First-principles data

With r²SCAN, we obtain for CdK2O4Zr (I-4) (remark: without LO-TO splitting) a highest zone-center phonon frequency of 718 cm-1.

Calculations on ClCsHORb (P1) with HISS (remark: doubtful: the cell may not be fully relaxed; without LO-TO splitting) yield a highest zone-center phonon frequency of 3956 cm-1.